At the GGA-PBEsol level, Zr4CuP in P4/mcc shows a G-modulus of 51 GPa and a Young modulus of 136 GPa.

According to r²SCAN, Li4Ca3Si2N6 in C2/m has a G-modulus of 78 GPa and a Young modulus of 188 GPa.

According to r²SCAN+rVV10, orthorhombic Ba₃Bi₄Pt₄ in #71 has a G-modulus of 16 GPa and a Young modulus of 46 GPa.

At the r²SCAN level, hexagonal InN₂Y₃ in #194 shows a G-modulus of 71 GPa and a Young modulus of 174 GPa.

According to r²SCAN, tetragonal HoSiTi in #129 has a G-modulus of 61 GPa and a Young modulus of 151 GPa.

At the r²SCAN level, rhombohedral BCTa₂ in #166 shows a G-modulus of 208 GPa and a Young modulus of 507 GPa.

According to r²SCAN+rVV10, tetragonal AgSn₂Th in #139 has a G-modulus of 40 GPa and a Young modulus of 104 GPa.

At the r²SCAN level, cubic TiV₃ in #225 shows a G-modulus of 52 GPa and a Young modulus of 133 GPa.

At the r²SCAN level, tetragonal BeCu₂GeSe₄ in #82 shows a G-modulus of 37 GPa and a Young modulus of 94 GPa.

According to r²SCAN+rVV10, tetragonal Bi₃La₄Te in #139 has a G-modulus of 31 GPa and a Young modulus of 79 GPa.

At the r²SCAN+rVV10 level, Zr2CuSb3 in P21/m shows a G-modulus of 48 GPa and a Young modulus of 122 GPa.

At the r²SCAN level, TmZr2Pb in Cmcm shows a G-modulus of 46 GPa and a Young modulus of 116 GPa.

At the r²SCAN+rVV10 level, CaY2Se2S2 in Pnma shows a G-modulus of 31 GPa and a Young modulus of 79 GPa.

At the r²SCAN+rVV10 level, monoclinic Bi₂O₄Zn in #12 shows a G-modulus of 33 GPa and a Young modulus of 85 GPa.

According to r²SCAN, orthorhombic CuInSSe in #24 has a G-modulus of 25 GPa and a Young modulus of 67 GPa.

According to r²SCAN, triclinic Hf₇N₈ in #2 has a G-modulus of 170 GPa and a Young modulus of 415 GPa.